Calculated properties

crystal & symmetry & system & functional & E$_{vac}$ − E$_{VBM}$ [eV] \\
\hline
monoclinic Pb$_5$CdS$_6$(010) slab & C2/m & 18.5 Å film & LDA & 4.7 \\
monoclinic K$_2$SnBr$_4$(100) slab & C2/m & 12.4 Å film & HSE06 & 6.8 \\
orthorhombic K$_2$LiInAs$_2$(110) slab & Cmce & 14.8 Å film & r2SCAN & 3.7 \\
trigonal CdTiTeO$_6$(11$\bar{2}$0) slab & P312 & 10.3 Å film & r²SCAN+D3(BJ)-ATM & 7.8 \\